Formula, Symmetry, Theory, Shear modulus [GPa], Modulus of elasticity [GPa], Poisson ratio (ν), D_calc [g cm⁻³], Bulk modulus under hydrostatic loading [GPa], Universal anisotropic index
Sc2MgNi2, P4/mbm, r2SCAN, 25.3, 69.4, 0.37, 4.51, 90.2, 1.3